[HSE06 ΔSCF on r2SCAN geometries] zinc-blende gallium phosphide (F-43m), complex of the H interstitial and a missing Ga atom, charge -2, atom: P with 1 H at 1.42 Å and 3 Ga at 2.36 Å, 1.4 Å from the defect (remark: such values missed their lab check, which had only other elements; one k-point can split like atoms by about 0.3 eV): P 2p core-level shift (CLS) referenced to the ideal bulk crystal = -0.15 eV
[PBEsol ΔSCF on HSE06 geometries] overlayer of Al2O3 on (001)-oriented InP terminated by indium atoms, P atom (bonded to 1 P at 2.16 Å and 3 In at 2.48 to 2.70 Å; bonded to the added P; 2.4 Å into the InP from the interface) at P on In's site (charge +2; 0.4 Å into the InP from the interface) in a stack (remark: atoms' shifts narrowly missed their lab check; one small model of the interface; includes a wider rearrangement of the stack; atoms move off their sites): P 2p CLS vs. the mean BE in the defect-free InP interior = 1.01 eV, P 2p core-level shift in the initial-state approximation, relative to the average for atoms inside the InP in the absence of the defect = 0.75 eV, final-state shift ΔE_fin(P 2p) relative to the defect-free InP interior mean = 0.26 eV
[HSE06 ΔSCF on r2SCAN geometries] zinc-blende InP (F-43m), P on In's site next to Sn on In's site, charge +1, atom: P with 3 P at 2.24 Å, part of the defect (remark: such values missed their lab check, which had only other elements; one k-point can split like atoms by about 0.3 eV): P 2p core-level shift (CLS) referenced to the ideal bulk crystal = 1.89 eV